Computed values

Compound, Symmetry, System, Method, E_f [eV atom⁻¹]
Au2CuCa2, "C2/c, No. 15", -, r2SCAN, -0.59
AlZnAsS, "Pmn21, No. 31", -, r2SCAN, -0.80
Ga5Sc3O12, "Ia-3d, No. 230", -, r2SCAN, -2.70
ScTaO4, I41md, -, r2SCAN, -3.45
Pd5Ta3Te2, "Amm2, No. 38", -, r2SCAN, -0.34
HoIrSb, P-62m, -, r2SCAN, -0.99
FeBaO2, "P42/mmc, No. 131", -, r2SCAN+U, -2.23
Sc2CSb, "R-3m, No. 166", -, r2SCAN, -0.86
AuCaSb, "P63mc, No. 186", -, r2SCAN, -0.92
Sr3La5Mn4Ta4O24, P1, -, r2SCAN, -3.17
V2TiO7, "C2/c, No. 15", -, r2SCAN, -2.73
Fe15CdMgGe7O32, "R3m, No. 160", -, r2SCAN+U, -1.74
W3TiKSi8N16, "P63/mmc, No. 194", -, r2SCAN, -1.16
Si2(CN2)N2, Aea2, -, r2SCAN, -0.77
Rh3Mn4Te4, "Pmm2, No. 25", -, r2SCAN, -0.32
SnSr4Se2S3, "R-3m, No. 166", -, r2SCAN, -2.01
PtSrO3, "Cmcm, No. 63", -, r2SCAN, -1.72
Mg13Sb9, "R-3m, No. 166", -, r2SCAN+rVV10, -0.38
Sc3SiB6, "P2/m, No. 10", -, r2SCAN, -0.77
hafnium dinitride, "R-3m, No. 166", non-spin-polarized, r2SCAN, -0.90
Zr2TeI2, "Cm, No. 8", -, rev-vdW-DF2, -0.91
Nb4SiC2, Cmcm, -, r2SCAN, -0.67
MgCs2GeSe4, "I-42m, No. 121", -, HSE06+D3, -1.13
Pd3Ni3Ta2, "P4mm, No. 99", -, r2SCAN, -0.37